First-principles data

- HfRuTi [Cmcm]: MS0 (remark: doubtful: it includes the strain energy of another functional's geometry) E_mix (ref. Hf2Ru and Ti2Ru, both I4/mmm) 20.96 meV/atom